crystal & space group & case & method & computed E$_{g}$ [eV] & lab value \\
\hline
IrNi3Ge2Si2 & Pm & +3% biaxial strain in the (001) plane, other dimensions held & revPBE & 0.00 & - \\
AgInMo2O8 & I-4 & at 15 GPa & HSE06@PBE & 2.24 & AgInMo2O8 (phase not stated): optical gap 2.25 eV (powder, nanostructure, hydrothermal nanosheets, UV-vis diffuse reflectance) \\
AlInO$_{3}$ & R32 & +2.25% uniaxial strain parallel to [1$\bar{1}$00] & GW (G0W0 from PBE) & 4.09 & - \\
Al$_{3}$In$_{2}$N$_{8}$Sc$_{3}$ & Cm & at the lattice parameters of In$_{2}$Ga$_{3}$Al$_{3}$N$_{8}$ & DFT-PBE & 2.15 & - \\